compound; space group; theory; remark; top optical phonon [cm⁻¹]
ordered Mg0.6Cd0.4O; I4/mmm; r²SCAN; without LO-TO splitting; 635
BaLaNi2Sb2; P-3m1; SevenNet-l3i5 (machine-learned potential); without LO-TO splitting; 161